Calculated properties

[rev-vdW-DF2] MoH2Cp2 adsorbed on Mo/N-terminated β-Mo2N(001): shortest molybdenum-molybdenum bond from adsorbate to surface = 2.88 angstrom, d(C_ads–Mo_surf), shortest = 2.29 angstrom, d(H_ads–Mo_surf), shortest = 1.90 angstrom, length of the longest Mo-C bond within the adsorbed species = 2.49 angstrom, longest C-C bond length in the adsorbate = 1.51 angstrom, length of the longest Mo-H bond within the adsorbed species = 2.07 angstrom
[rev-vdW-DF2] MoOI adsorbed on the Mo(110) surface precovered with 6.2 × 10^14 O atoms/cm², slab cell with a surface area of 1.12 nm² (remark: the layer rearranges into a higher form than its reference, and a lower one may exist): shortest molybdenum-molybdenum bond from adsorbate to surface = 2.37 angstrom, d(I_ads–Mo_surf), shortest = 2.88 angstrom, d(O_ads–Mo_surf), shortest = 2.14 angstrom, intramolecular Mo–I bond length of the adsorbed species = 2.75 angstrom, intramolecular Mo–O bond length of the adsorbed species = 2.13 angstrom